DFT results

The complex formed by S at the O position and interstitial Cu in monoclinic hafnium oxide in #14 (charge 0, spin 1/2, on the O site with 3 Hf at a mean 2.08 Å, about C1 symmetry, nucleus: Cu with 2 O at 1.98 to 2.31 Å, 1 S at 2.20 Å and 4 Hf at 2.65 to 2.84 Å, part of the defect and with the most spin) was studied in DD-PBE0 on HSE06 geometries (remark: not checked against measurements; this charge is never the stable one), where its ⁶³Cu quadrupole coupling constant C_Q equals -42.2 MHz.
Within r2SCAN on HSE06 geometries, Cu at the Hf position in zircon-type hafnium silicate (charge -1, spin 1, about C2v symmetry, nucleus: Cu with 6 O at 1.99 to 2.18 Å, part of the defect and with the most spin) (remark: not checked against measurements) is found to have a ⁶³Cu quadrupole coupling constant C_Q of 7.16 MHz.